DFT results

Calculations on N_O in amorphous Ga-Zn oxide (Ga:Zn = 2:1) (at an O site with original Ga–O bond lengths of 1.89, 1.93 and 1.96 Å) with HSE06 (relaxed in HSE06) (remark: a learned potential made the glass; not checked against measurements, and a related check on crystals missed; one site in one model; includes a lasting rearrangement of the glass) yield an effective U of the defect of -0.45 eV.

Calculations on a near-interface O vacancy in the nitrided SiO₂/4H-SiC system on the polar (0001) and (000-1) faces (depth 2.3 Å in a-SiO₂ from interface 2, C-face 4H-SiC(0001̄)/nitrided SiO₂, site bound to 2 Si) with HSE (remark: one site in one model; not converged with the cell's size; this method missed its lab check) yield an effective Hubbard correlation energy U of the defect at charge +1 of -0.83 eV.

Calculations on self-trapped holes (a peroxide at charge +2) in amorphous In-Ga-Zn oxide (In:Ga:Zn = 5:1:3) (on atoms within a few Å of an O site at the top of the valence band, originally bonded to Zn at 2.00 Å, In at 2.09 Å, In at 2.14 Å) with r²SCAN (remark: a learned potential made the glass; not checked against measurements, and a related check on crystals missed; a single hole may be bound too weakly; one site in one model; the holes would rather be in the valence band) yield an effective U of the defect of -0.25 eV.

Calculations on extra O atom at an interstitial site near the amorphous SiO₂/amorphous InGaZnO₄ interface (site in a-SiO₂ at 1.6 Å from interface no. 2, bound to 2 O in the +2 state and to 2 Si in the -2 state) with HSE (remark: one site in one model; the defect moves or rebonds away from this site; not converged with the cell's size; its depth differs with its charge; this method missed its lab check) yield an effective Hubbard correlation energy U of the defect at charge 0 of 2.92 eV.

With HSE, we obtain for interstitial H near the interface of Al2O3 on As-terminated In0.5Ga0.5As(001) (9.2 Å into the In0.5Ga0.5As from interface 1, the upper As-terminated (001) face of In0.5Ga0.5As against Al2O3, bonded to 1 As + 1 In at charge +1, bonded to 1 Ga at charge -1) (remark: one site in one model; its depth differs with its charge; this method missed its lab check) an effective Hubbard correlation energy U of the defect at charge 0 of -0.72 eV.

With HSE, we obtain for N on O's site in amorphous In-Ga oxide (In:Ga = 1:5) (at an O site originally bonded to Ga at 1.87 Å, Ga at 1.94 Å, In at 2.16 Å) (remark: a learned potential made the glass; not checked against measurements, and a related check on crystals missed; a single hole may be bound too weakly; one site in one model; includes a lasting rearrangement of the glass) an effective U of the defect of -0.39 eV.

With r²SCAN+rVV10, we obtain for an S vacancy near the interface of amorphous HfO₂ on single-layer MoS₂ (monolayer MoS₂ side of interface 2, 1.5 Å in, site with 3 Mo neighbours) (remark: one site in one model; a broken-symmetry spin state; the same calculation in HSE06 missed its lab check) an effective Hubbard correlation energy U of the defect at charge -1 of 0.51 eV.

With r²SCAN, we obtain for O at an interstitial site in amorphous In-Zn oxide (In:Zn = 5:1 at. ratio) (at a site where it rests at charge 0 as a peroxide ion, with O bonded to In at 2.24 Å, In at 2.26 Å, In at 2.48 Å, and O bonded to Zn at 1.99 Å, In at 2.16 Å, In at 2.47 Å) (remark: a learned potential made the glass; not checked against measurements, and a related check on crystals missed; a single hole may be bound too weakly; one site in one model; a lower form of another sort isn't counted) an effective U of the defect of -0.16 eV.

With HISS, we obtain for an O vacancy near the interface of amorphous Al2O3 on amorphous In3GaZn2O8 (0.6 Å into the amorphous In3GaZn2O8 from interface 2, at a site bonded to 1 Al + 1 Ga + 1 In) (remark: one site in one model; not converged with the cell's size; a lower structure may be missing; the same calculation in HSE06 missed its lab check) an effective Hubbard correlation energy U of the defect at charge +1 of -0.57 eV.

Calculations on N_O in amorphous In-Ga oxide (In:Ga = 1:2) (O site, d(Ga–O) = 1.94, 1.97 Å and d(In–O) = 2.19 Å in the defect-free cell) with r²SCAN (remark: a learned potential made the glass; not checked against measurements, and a related check on crystals missed; a single hole may be bound too weakly; one site in one model) yield an effective U of the defect of 0.55 eV.

With TASK, we obtain for an O vacancy near the interface of orthorhombic Hf0.5Zr0.5O2(100) on amorphous SiO2 (5.7 Å into the amorphous SiO2 from interface 1, at a site bonded to 2 Si) (remark: one site in one model; includes a wider rearrangement of the stack; not converged with the cell's size; the same calculation in HSE06 missed its lab check) an effective Hubbard correlation energy U of the defect at charge +1 of 0.38 eV.

Calculations on Si dangling-bond defect of the Si_2O≡Si type near the interface of Al₂O₃ on Si(001) (0.6 Å deep in Si, interface 2, bottom Si(001)/Al₂O₃ interface) with HISS (remark: one site in one model; the same calculation in HSE06 failed its lab check) yield an effective Hubbard correlation energy U of the defect at charge 0 of 0.37 eV.